At the r²SCAN, under hydrostatic pressure level, NaSr4GdYAl(BO3)6 [P1, No. 1] shows a bulk modulus under hydrostatic pressure of 86 GPa.
According to r²SCAN, under hydrostatic pressure, Cu8HgCd15In7BS32 [P1] has a bulk modulus under hydrostatic pressure of 66 GPa.
At the r²SCAN+U, under hydrostatic pressure level, Ba2CuTeO6 [I4/mmm, No. 139] shows a bulk modulus under hydrostatic pressure of 114 GPa.
According to r²SCAN, under hydrostatic pressure, ZrTaVIr3Sn2Bi [Cm, No. 8] has a bulk modulus under hydrostatic pressure of 169 GPa.
According to r²SCAN+U, under hydrostatic pressure, WO2 [P21, No. 4] has a bulk modulus under hydrostatic pressure of 242 GPa.
According to r²SCAN, under hydrostatic pressure, orthorhombic perovskite SrPbO3 has a bulk modulus under hydrostatic pressure of 124 GPa.